Formula	Case	Functional	Remark	E_form per atom (vs. bulk metal) [eV]	Binding energy per atom relative to free atoms (positive = bound) [eV]
Pd cluster of 4 atoms on the Si(111) surface, each top Si site bearing a single CH3	lowest-energy geometry found, no chemical reaction with the support	PBEsol	the same calculation in r2SCAN+rVV10 missed its lab check; an atom lies within the surface; the lowest form lies wholly beneath the top layer; the flat form isn't level	0.23	4.22